Calculated properties

crystal; space group; functional; remark; result
Ti6SnBi; Pm-3; DFT-r2SCAN; metallic, and in good metals electrons carry most of the heat; "Pugh ratio (K/G) 1.90; longitudinal sound velocity 5.16 km/s; v_t 2.87 km/s; average sound velocity 3.20 km/s; Debye temperature (Θ_D) 359 K; minimum lattice thermal conductivity κ_min 0.87 W/m·K"
Sc3Ru2Ag; P4/mmm; DFT-r2SCAN; -; (ρλ)_max (worst transport axis) 19.6 ×10⁻¹⁶ Ω m²
Rb6CdBr8; Fm-3m; r2SCAN+rVV10 shifted to the HSE06 gap; -; "E_onset (direct absorption, α = 10/μm) 5.32 eV; α_dir(589 nm) 0.00 per μm; maximum theoretical PV efficiency for a 0.5-micrometer-thick absorber (direct absorption only) 0.0 %"
Sc2Ge2O7; Fd-3m; r2SCAN shifted to the HSE06 gap; -; "E_onset (direct absorption, α = 10/μm) 6.31 eV; α_dir(589 nm) 0.00 per μm; maximum theoretical PV efficiency for a 0.5-micrometer-thick absorber (direct absorption only) 0.0 %"
BaSrMgSbAs; Cmc21; r2SCAN+rVV10; -; "Ba 5p electron count per atom (filled states) 6.0; barium 5p band centre (filled states only, valence band top at zero) -13.08 eV; Sb 5s electron count per atom (filled states) 1.8; antimony 5s band centre (filled states only, valence band top at zero) -8.24 eV; Sb 5p electron count per atom (filled states) 5.0; antimony 5p band centre (filled states only, valence band top at zero) -1.24 eV"
nickel monoaluminide; C2/m; DFT-r2SCAN; -; "CIELAB lightness L* 70; CIELAB red-green coordinate a* 1; CIELAB b* -2; C* (CIELAB color) 2"
Rb3HgZn2F9; P-3m1; DFT-HSE06; -; calculated band gap 4.24 eV
TiCrMnIr; F-43m; DFT-r2SCAN; -; "Ti 3d electron count per atom (filled states) 3.0; occupied Ti 3d band center relative to the Fermi level -2.48 eV; Cr 3d electron count per atom (filled states) 5.1; occupied Cr 3d band center relative to the Fermi level -2.63 eV; Mn 3d electron count per atom (filled states) 5.5; occupied Mn 3d band center relative to the Fermi level -3.37 eV"
La3Ag; Imm2; DFT-r2SCAN; -; "free-carrier plasma energy without interband screening 2.66 eV; minimum unscreened plasma energy over polarizations 2.56 eV; energy of the lowest plasmon mode 10.01 eV; −Re(ε)/Im(ε) at a wavelength of 633 nm 0.79; solar energy absorption of an opaque layer 30 %; daylight transmittance of a 10 nm film 25 %"
ZnGe(SO4)3; R3c; DFT-r2SCAN; -; "shear modulus 40.2 GPa; Young's modulus E 102 GPa; Poisson's ratio ν 0.27; volumetric mass density 3.33 g cm⁻³; bulk modulus under hydrostatic loading 64.4 GPa; elastic anisotropy (universal index) 1.4"
antimony telluride; Fdd2; r2SCAN+rVV10; -; N(E_F) with SOC 0.07 per eV per atom
strontium magnesium niobate; P-3m1; DFT-r2SCAN; -; "11 component of the elastic stiffness tensor in Voigt notation 273 GPa; 12 component of the elastic stiffness tensor in Voigt notation 89.7 GPa; 13 component of the elastic stiffness tensor in Voigt notation 88.1 GPa; 33 component of the elastic stiffness tensor in Voigt notation 278 GPa; 44 component of the elastic stiffness tensor in Voigt notation 86.9 GPa; 14 component of the elastic stiffness tensor in Voigt notation 2.6 GPa"
PtGeAs; Pbca; DFT-r2SCAN; -; "germanium electric field gradient (V_zz) 14.7 ×10²¹ V/m²; asymmetry parameter of the electric field gradient at Ge 0.84; magnitude of C_Q(Ge) 69.7 MHz; highest Ge NQR frequency 10.9 MHz; arsenic electric field gradient (V_zz) 5.48 ×10²¹ V/m²; asymmetry parameter of the electric field gradient at As 0.90"
Mn4AuAlC2; P-6m2; DFT-r2SCAN; -; "volume-specific absorption cross-section σ_abs/V of a small sphere in H₂O (400–700 nm) 14 μm²/μm³; volume-specific absorption cross-section σ_abs/V of a small sphere in H₂O (700–1350 nm) 4.4 μm²/μm³"
C13H17FO2; C2; r2SCAN+rVV10; -; "conduction-band effective mass along b 1.7 m₀; effective mass of electrons at an angle of 6° to the normal of the (100) plane 21 m₀"
silica; I-42d; DFT-r2SCAN; -; "11 component of the elastic stiffness tensor in Voigt notation 89.9 GPa; 12 component of the elastic stiffness tensor in Voigt notation -42.2 GPa; 13 component of the elastic stiffness tensor in Voigt notation 16.3 GPa; 33 component of the elastic stiffness tensor in Voigt notation 91.8 GPa; 44 component of the elastic stiffness tensor in Voigt notation 24.3 GPa; 66 component of the elastic stiffness tensor in Voigt notation 32.4 GPa"
AgInGeSe4; I-4; r2SCAN+rVV10 shifted to the HSE06 gap; -; "calculated onset–gap separation (E_onset − E_gap) 0.04 eV; E_onset (direct absorption, α = 10/μm) 2.74 eV; α_dir(589 nm) 3.3 per μm; maximum theoretical PV efficiency for a 0.5-micrometer-thick absorber (direct absorption only) 23.8 %"
ScZnSn2; P4/mmm; DFT-r2SCAN; -; "mean Bader basin volume V_Bader of Sc 12.5 Å³; mean Bader basin volume V_Bader of Zn 18.5 Å³; mean Bader basin volume V_Bader of Sn 26.9 Å³"
La2GeI2; P-3m1; r2SCAN+rVV10 shifted to the HSE06 gap; -; "n_o(589 nm) 2.53; refractive index along the c axis at 589 nm 3.02"
TaRhPt2; I4/mmm; DFT-r2SCAN; -; "free-carrier plasma energy without interband screening 3.65 eV; minimum unscreened plasma energy over polarizations 3.43 eV; solar energy absorption of an opaque layer 43 %; daylight transmittance of a 10 nm film 16 %; hyperbolic spectral bandwidth Δ(ħω) 0.00 eV; ⟨ε_2^inter⟩ (800–2500 nm) 35"
Ba2Au3Sn6; P-62m; DFT-r2SCAN; -; "minimum gold–tin bond distance d_min 2.75 Å; minimum barium–tin bond distance d_min 3.55 Å"
Na2Sn(BO3)2; R-3; DFT-r2SCAN; -; energy offset between the first and second valence bands 0.09 eV
TiV2; P63/mmc; DFT-r2SCAN; -; "ε_2^inter(0.5 eV) 100; ε_2^inter(0.75 eV) 63; ε_2^inter(1 eV) 51; ε_2^inter(1.25 eV) 41; ε_2^inter(1.5 eV) 39; ε_2^inter(2 eV) 31"
C5H5NIBr; P-1; r2SCAN+rVV10; -; "hull distance 246 meV/atom; crystal binding energy relative to isolated atoms 4.51 eV atom⁻¹; volumetric mass density 2.59 g cm⁻³; formation energy with SOC -0.053 eV atom⁻¹"
Cs3UCl8; P63mc; r2SCAN+U; -; chlorine 3p band centre (filled states only, valence band top at zero) -1.46 eV
K2TeF6; P31c; DFT-HSE06; -; "calculated smallest direct gap 6.03 eV; calculated energy gap including spin-orbit interaction 5.89 eV; calculated min. direct gap (incl. SOC) 5.92 eV"
BaBiSe2F; P4/nmm; r2SCAN+rVV10 shifted to the HSE06 gap; -; "n_o(589 nm) 5.48; refractive index along the c axis at 589 nm 3.09"
CuBeAsO4; I-4; DFT-r2SCAN; -; enthalpy of formation -1.58 eV atom⁻¹
K2AgIrBr6; R-3; r2SCAN+rVV10 shifted to the HSE06 gap; -; "calculated onset–gap separation (E_onset − E_gap) 0.30 eV; E_onset (direct absorption, α = 10/μm) 3.34 eV; α_dir(589 nm) 0.00 per μm; maximum theoretical PV efficiency for a 0.5-micrometer-thick absorber (direct absorption only) 11.9 %"
LiRh3; Imm2; DFT-r2SCAN; metallic, and in good metals electrons carry most of the heat; "carrier thermal conductivity at 300 K according to the Wiedemann–Franz law 66 W/m·K; Pugh ratio (K/G) 2.19; longitudinal sound velocity 5.70 km/s; v_t 3.04 km/s; average sound velocity 3.39 km/s; Debye temperature (Θ_D) 427 K; minimum lattice thermal conductivity κ_min 1.2 W/m·K"
LaYPtGa; Amm2; DFT-r2SCAN; -; "intraband plasma frequency 3.03 eV; RMS Fermi velocity 3.75 ×10⁵ m/s; interconnect figure of merit ρλ 21.2 ×10⁻¹⁶ Ω m²; minimum plasma frequency 2.28 eV; largest intraband plasma frequency 3.75 eV; ρλ along the most favorable axis 14.9 ×10⁻¹⁶ Ω m²"
LaMgPH2; P4mm; DFT-r2SCAN; -; "mean Bader basin volume V_Bader of La 22.1 Å³; mean Bader basin volume V_Bader of Mg 6.3 Å³; mean Bader basin volume V_Bader of P 33.6 Å³; mean Bader basin volume V_Bader of H 12.4 Å³"